Calculated properties

## Si(110):H (1 H on each outermost Si), recoil ejection of H from the surface, kick 50° from the outward normal at a random open azimuth to the outermost H, which has 1 H-Si bond to the surface, 1.25 nm² cell at 0 K
RPBE on r²SCAN geometries results
remark: the same calculation in r2SCAN missed its lab check on differences between elements' cohesive energies
vertical dissociation energy for removing a neutral hydrogen atom at fixed geometry: 3.33 eV